Computed values

adlayer of MoCp on Mo(110), simulation cell of 1.75 nm² in the surface plane by optB88-vdW//rev-vdW-DF2 (remark: not checked against measurements; at best metastable in rev-vdW-DF2; a forced packing, past saturation) -> mean reaction energy per adsorbate for forming the adlayer from Mo(s), CH4(g) and H2(g), at 4.6 nm⁻² 5.15 eV